First-principles data

r²SCAN run on Pd5GaAs (space group P4/mmm) finished: net magnetic moment μ = 0.00 μB per atom
HSE06 run on In2SiO5 (space group C2/c) finished: net magnetic moment μ = 0.00 μB per atom
r²SCAN run on ScMo2 (space group Fd-3m) finished: net magnetic moment μ = 0.00 μB per atom
r2SCAN+rVV10 run on Pd2Te3 (space group R-3m) finished: net magnetic moment μ = 0.00 μB per atom
r2SCAN+U run on AgVTeO6 (space group P-31c) finished: net magnetic moment μ = 0.00 μB per atom
r²SCAN run on Ca2Cu2HfS5 (space group C2/m) finished: net magnetic moment μ = 0.00 μB per atom
r²SCAN run on HfTi2O (space group Cmmm) finished: net magnetic moment μ = 0.00 μB per atom
r2SCAN+U run on CaAu2O4 (space group I41/amd) finished: net magnetic moment μ = 0.00 μB per atom
r²SCAN run on Mo5GaC2 (space group Immm) finished: net magnetic moment μ = 0.00 μB per atom
r²SCAN run on Ba3AgCd2In (space group Cmcm) finished: net magnetic moment μ = 0.00 μB per atom
GGA-PBEsol run on Ta4N5 (space group I4/m) finished: net magnetic moment μ = 0.00 μB per atom
r²SCAN run on CaCu2Si (space group P21/c) finished: net magnetic moment μ = 0.00 μB per atom
r²SCAN run on Co4Ir5 (space group Immm) finished: net magnetic moment μ = 0.00 μB per atom
r²SCAN run on Nb4CoSi (space group P4/mcc) finished: net magnetic moment μ = 0.00 μB per atom
r2SCAN+rVV10 run on RhHgTl3 (space group Pm-3m) finished: net magnetic moment μ = 0.00 μB per atom
HSE06 run on chalcopyrite CuBSe2 finished: net magnetic moment μ = 0.00 μB per atom
HSE06 run on BaLa2O4 (space group Cmce) finished: net magnetic moment μ = 0.00 μB per atom
r²SCAN run on KVTeO6 (space group P-31c) finished: net magnetic moment μ = 0.00 μB per atom
r²SCAN run on Fe5Ir7 (space group Cmmm) finished: net magnetic moment μ = 0.18 μB per atom
r²SCAN run on Cs2Mg3Te4 (space group Ibam) finished: net magnetic moment μ = 0.00 μB per atom
r2SCAN+rVV10 run on Cd5Te4Se (space group P3m1) finished: net magnetic moment μ = 0.00 μB per atom
r²SCAN run on SmMgAl4 (space group F-43m) (remark: 4f moments left out) finished: net magnetic moment μ = 0.00 μB per atom
r²SCAN run on Ba2SrSn2O7 (space group I4/mmm) finished: net magnetic moment μ = 0.00 μB per atom
r2SCAN+rVV10 run on ZnAl10O16 (space group R3m) finished: net magnetic moment μ = 0.00 μB per atom